alpha-Al2O3 (R-3c, rhombohedral), Fe_i, charge +3, spin 1/2, about Ci symmetry, nucleus: Al with 6 O at 1.80 to 2.10 Å, 2.85 Å from the atom with the most spin, mean of 2 alike, the higher in isotropic coupling's size of 2 such; r2SCAN on HSE06 geometries (remark: the isotropic part lacks core polarization); isotropic hyperfine parameter a for ²⁷Al 7.76 MHz; axial hyperfine coupling constant b of ²⁷Al with A∥ = a + 2b 1.28 MHz
wurtzite AlN (P63mc), P on N's site, charge +1, spin 1/2, about C3v symmetry, nucleus: Al with 4 N at 1.90 to 1.91 Å, 3.1 Å from the atom with the most spin; DD-PBE0 on HSE06 geometries (remark: the isotropic part lacks core polarization); isotropic hyperfine parameter a for ²⁷Al 6.42 MHz; axial hyperfine coupling constant b of ²⁷Al with A∥ = a + 2b 0.21 MHz